Compound	Space group	Case	Functional	Remark	Substitution energy [eV]
Y2MnS4	Cmc2_1, #36	As_S center (site 4 of 4), 1 in 16	MACE-MPA-0 (machine-learned potential)	not the ground state	2.18